Simulation summary

non-crystalline In-Ga oxide of metal composition In:Ga = 1:5, Ga atom (neighbours O at 1.86, 1.91, 2.06 and 2.12 Å; H at 1.58 Å; nearest metal Ga at 3.17 Å; 1.58 Å from the defect) at an O vacancy holding one H (charge -1; as H on metal; the missing O was bonded to 3 Ga; nearest metals Ga at 1.6 Å, Ga at 1.8 Å, Ga at 2.5 Å, Ga at 3.4 Å and Ga at 3.6 Å) by HSE06 on r²SCAN geometries (remark: such values missed their lab check; a learned potential made the glass; metals trap two of the electrons, and in HSE06 such forms are almost never as stable as charge +1) => NQCC C_Q for Ga-71 -17.9 MHz, quadrupole asymmetry parameter η 0.77
4H-silicon carbide, boron-germanium pair (BSi–GeSi), 4H polytype, charge 0, spin 1/2, on the hexagonal site of Si and the hexagonal site of Si, about C1 symmetry, nucleus: C with 3 Si at 1.86 Å, with the most spin by r²SCAN on HSE06 geometries (remark: in a test radical the isotropic part was over 25% off the all-electron value) => isotropic ¹³C hyperfine coupling constant 122 MHz, axial component b of the carbon-13 hyperfine tensor (A∥ = a + 2b) 52.3 MHz
α-aluminium oxide (R-3c), iridium-for-aluminum substitution (IrAl), charge -3, spin 1/2, about C1 symmetry, nucleus: Al with 6 O at 1.89 to 2.08 Å, 2.56 Å from the atom with the most spin by DD-PBE0 on HSE06 geometries (remark: this charge is never the stable one) => e²qQ/h of ²⁷Al 3.78 MHz, spin density integrated over the atom's Voronoi cell 0.036 electrons
zinc-blende GaP (F-43m), Si on Ga's site next to a vacancy of Ga, charge 0, Cs symmetry, local vibrational mode: the 2nd highest of 4 by HSE06 at r²SCAN's lattice (remark: the ground state's spin is unsure) => vibrational wavenumber in the harmonic approximation using a cell with 64 sites and a single k point 451 cm-1
reactant complex (RC) for the ligand-exchange reaction WO(CH3)Cl3 + Al(CH3)3 → WO(CH3)2Cl2 + Al(CH3)2Cl in the gas phase, singlet spin state by PW6B95-D3(BJ)//ωB97X-D3(BJ) (ωB97X-V for some structures) (remark: not checked against measurements) => H − H(separated reactants) at 298 K -44.7 kJ/mol
adsorbate-free Ta(110), reaction BCl3 → BCl2* + Cl* (dissociative adsorption), in-plane supercell area 1.23 nm² by r²SCAN+rVV10 => R(B-Cl) in the transition-state geometry, bond broken 2.11 Å, lower bound on the TS imaginary frequency 183 cm-1
α-quartz GeO2 (P3121), vacancy of O next to interstitial H, charge -1, C2 symmetry, atom: the defect's H, with 1 O as neighbours by r2SCAN (remark: the structure may be metastable in r2SCAN) => on-site IFC along the stiffest principal axis (rest of the lattice fixed) 47.4 eV/Å², on-site IFC (intermediate axis, other atoms fixed) 4.20 eV/Å², smallest eigenvalue of the on-site force-constant matrix with all other atoms held fixed 0.60 eV/Å², harmonic ZPE(H) − ZPE(D) 89 meV
reaction CpIn(g) + PH3(g) → In(PH2)(g) + C5H6(g) by ωB97X-D3(BJ) => length of the reacting In–C bond in the first reactant 2.59 Å, In-C Mayer BO (reacting bond, reactant 1) 1.35, atomic charge of In in the first reactant from Hirshfeld population analysis 0.23 e, length of the hydrogen–phosphorus bond that reacts in the second reactant 1.42 Å, H-P Mayer BO (reacting bond, reactant 2) 0.98
cubic nickel (Fm-3m), open [11-2] step on the (111) surface, Ni atom coordinated by 6 atoms within 2.94 Å, non-reconstructed (243) vicinal with single-height steps separating terraces of width 7.3 Å by PBEsol => displacement Δz from the ideal bulk site along the outward normal of the vicinal surface -0.13 Å, average bond length change relative to bulk -2.7 %, centroid of the occupied d-projected DOS with respect to E_F -1.62 eV, atomic magnetic moment 0.77 μ_B
diamond(100)-(2×1), with one H on each dimer atom, etch step (*C)2(*CH)CH + CF3(g) → (*C)2(*CH)C• + CHF3(g) (CF3• taking H), 1.01 nm² cell by r²SCAN+rVV10 => out-of-plane dipole change per cell at the transition state (relative to the surface before reaction, positive outwards) -0.34 e Å, change in supercell dipole along the outward surface normal, from the pre-reaction surface to the post-reaction surface free of gaseous products -0.08 e Å
HCOOH(a) → HCO(a) + OH(a) on oxygen-precovered ruthenium (10-15) at 8.9 O nm⁻², slab cell with a surface area of 1.35 nm² by r²SCAN+rVV10//rev-vdW-DF2 (remark: not checked against measurements; the layer rearranges into a higher form than its reference, and a lower one may exist; the search may have missed a lower arrangement of the layer) => ΔE_rxn (species adsorbed separately) 0.25 eV
reaction TiCpCl3(g) + 7/6 Si3H8(g) → TiSi2(s) + 3/2 SiCl2(g) + 5/2 C2H2(g) + 14/3 H2(g) by r²SCAN+rVV10//rev-vdW-DF2 (remark: this method missed its lab check, putting depositions too far uphill) => electronic energy change of the reaction, ΔE 8.58 eV, free energy change of the reaction at 200 °C, 1 bar of each gas 4.08 eV, free energy change of the reaction at 300 °C, 1 bar of each gas 3.26 eV, free energy change of the reaction at 400 °C, 1 bar of each gas 2.42 eV